First-principles data

| compound | symmetry | functional | remark | result |
|---|---|---|---|---|
| beta-HfNBr | - | DFT (LDA) | - | calculated band-gap energy 1.71 eV |
| tetragonal CaRhN | P4/mmm | DFT-PBEsol | without LO-TO splitting | ω_max(Γ) 840 cm⁻¹ |